First-principles data

Formula & Case & Theory & Remark & Bader charge of H [e] \\
\hline
one H atom captured in an O vacancy in a-InAlZnO_x (In:Al:Zn = 3:1:2) & two H–In bonds (1.93 Å, 2.03 Å), first O neighbour of H at 2.60 Å, defect in the 0 charge state & DFT (r2SCAN) & a learned potential made the glass & -0.50 \\
interstitial H in amorphous In-Hf-Zn-O with an In:Hf:Zn atomic ratio of 3:1:2 & H bound to Zn/In at 1.72/2.13 Å, q = 0, no O closer to H than the one at 2.23 Å & DFT (r2SCAN) & a learned potential made the glass & -0.18 \\